The ($\mathrm{Zn_{In}}$ + $\mathrm{N_{O}}$) complex in c-In$_{2}$O$_{3}$ (charge +3, spin 1/2, on the In site with 6 O at a mean 2.19 Å, about C1 symmetry, nucleus: In with 6 O at 2.10 to 2.24 Å, 3.03 Å from the atom with the most spin) was studied in DD-PBE0 on HSE06 geometries (remark: the isotropic part lacks core polarization), where its Fermi contact hyperfine parameter a of ¹¹⁵In equals 106 MHz and its axial component of the ¹¹⁵In hyperfine tensor, (A∥ − a$_{iso}$)/2 equals 6.54 MHz.